compound; case; method; remark; Bader charge of the attacked Mg [e]; Bader charge of the leaving O [e]
MgSiO3 in non-crystalline form; reaction Mg-O + HCl → Mg-Cl + H-O of one molecule with one Mg-O bond, at one 3.71 Å bond picked for a low transition state, with the attacked Mg bonded to 5 O, and the leaving O to 2 Si and 1 Mg at angles of 66°, 116° and 143° to the bond, before the molecule comes; r2SCAN+rVV10; a learned potential made the glass; 1.71; -1.68